Simulation summary

V$_{2}$Mo$_{2}$SeTe$_{7}$ [P3m1] was studied in PBEsol+DMFT, where its max. long-lived d moment (PM state) equals 0.769 Bohr magnetons, its max. instantaneous d moment equals 2.017 Bohr magnetons and its mass enhancement factor equals 1.707.
Within DFT-r2SCAN, tin titanium vanadium nitride (SnTiVN$_{4}$) [Cmc2$_{1}$] is found to have a DOS within ~0.4 eV of E$_{F}$ of 0.298 states/eV per atom.